First-principles data

We ran DFT (r2SCAN) on a neutral Mo-site vacancy (site 3 of 4) in Mo$_{4}$S$_{7}$Te [P3m1] (36-atom cell, μ$_{i}$ = μ$_{i}$(pure element)) (remark: doubtful: it includes the strain energy of another functional's geometry) and found that its formation energy E$_{f}$ is 6.35 eV.
When a neutral Ta-site vacancy in Zr$_{3}$TaC$_{2}$N$_{2}$ [R$\bar{3}$m] (32-atom cell, μ$_{i}$ = μ$_{i}$(pure element)) is calculated with DFT (r2SCAN), the formation energy E$_{f}$ is 5.93 eV.
When a neutral Se-site vacancy (site 3 of 3) in Cd$_{6}$ZnS$_{4}$Se$_{3}$ [R3m] (42-atom cell, μ$_{i}$ = μ$_{i}$(pure element)) is calculated with r2SCAN+D4 (remark: doubtful: it includes the strain energy of another functional's geometry), the formation energy E$_{f}$ is 2.98 eV.
When a neutral N interstitial in Pd4GaAl3 [R3] (32-atom cell, from the pure elements) is calculated with hybrid DFT (HSE06) (remark: doubtful: it includes the strain energy of another functional's geometry), the formation energy E$_{f}$ is 2.37 eV.
We ran PET-OMat-S (machine-learned potential) on a neutral Sn interstitial in AgMnSnSe4 [Imma] (28-atom cell, from the pure elements) and found that its formation energy E$_{f}$ is 0.27 eV.
When a neutral Te-site vacancy (site 2 of 3) in MgHg$_{3}$Te$_{4}$ [Pmn2$_{1}$] (32-atom cell, μ$_{i}$ = μ$_{i}$(pure element)) is calculated with DFT (r2SCAN), the formation energy E$_{f}$ is 1.86 eV.
We ran N12 on a neutral P-site vacancy in MnVP$_{2}$O$_{8}$F$_{2}$ [P$\bar{1}$] (28-atom cell, μ$_{i}$ = μ$_{i}$(pure element)) (remark: doubtful: it includes the strain energy of another functional's geometry) and found that its formation energy E$_{f}$ is 10.57 eV.
We ran DFT (r2SCAN) on a neutral Ag-site vacancy in Ag$_{2}$CdGeS$_{4}$ [I$\bar{4}$2m] (32-atom cell, μ$_{i}$ = μ$_{i}$(pure element)) and found that its formation energy E$_{f}$ is 1.00 eV.
We ran r2SCAN+D3(BJ) on a neutral Ga antisite on the P site (next to 2 Al and 2 Ga) in Ga$_{5}$Al$_{3}$P$_{2}$As$_{6}$ [Pm] (32-atom cell, μ$_{i}$ = μ$_{i}$(pure element)) (remark: doubtful: it includes the strain energy of another functional's geometry) and found that its formation energy E$_{f}$ is 2.86 eV.
When a neutral O interstitial in CdZnSnSe$_{4}$ [I$\bar{4}$] (35-atom cell, μ$_{i}$ = μ$_{i}$(pure element)) is calculated with MS-B86bl (remark: doubtful: it includes the strain energy of another functional's geometry), the formation energy E$_{f}$ is -0.04 eV.
When a neutral Se-site vacancy in Mg$_{2}$Cd$_{2}$S$_{3}$Se [R3m] (32-atom cell, μ$_{i}$ = μ$_{i}$(pure element)) is calculated with DFT-PBEsol, the formation energy E$_{f}$ is 2.58 eV.
When a neutral W vacancy (site 2 of 2) in NbW3S6Se2 [P-6m2] (36-atom cell, from the pure elements) is calculated with rev-vdW-DF2, the formation energy E$_{f}$ is 5.61 eV.
When a neutral Hf-site vacancy (next to 2 C and 1 N) in Hf$_{8}$C$_{3}$N$_{2}$ [C2/m] (26-atom cell, μ$_{i}$ = μ$_{i}$(pure element)) is calculated with DFT-PBEsol, the formation energy E$_{f}$ is 4.07 eV.
When a neutral vanadium-site vacancy in Zr$_{2}$VCo$_{3}$ [R$\bar{3}$m] (24-atom cell, μ$_{i}$ = μ$_{i}$(pure element)) is calculated with hybrid DFT (HSE06) (remark: doubtful: it includes the strain energy of another functional's geometry), the formation energy E$_{f}$ is 2.55 eV.
When a neutral Ir-site vacancy (8-fold site) in La$_{3}$Ir$_{3}$Ga$_{2}$ [P2$_{1}$/m] (32-atom cell, μ$_{i}$ = μ$_{i}$(pure element)) is calculated with r2SCAN+SOC (remark: doubtful: it includes the strain energy of another functional's geometry), the formation energy E$_{f}$ is 1.26 eV.
When a neutral O interstitial in Nb$_{6}$SnS$_{8}$ [P$\bar{3}$] (30-atom cell, μ$_{i}$ = μ$_{i}$(pure element)) is calculated with TM (remark: doubtful: it includes the strain energy of another functional's geometry), the formation energy E$_{f}$ is -2.20 eV.